With DFT (PBEsol), we obtain for Pd6Ge2Si [P-62m] an atomic volume of 14.4 Å³/atom.
With r²SCAN+SOC, we obtain for Sn3Cu2In [P-6m2] an atomic volume of 21.7 Å³/atom.
Calculations on MgScGe2 [P4/mmm] with DFT (PBEsol) yield an atomic volume of 18.0 Å³/atom.
Calculations on Ti3NiPd2Ge3 [Amm2] with HSEsol yield an atomic volume of 14.4 Å³/atom.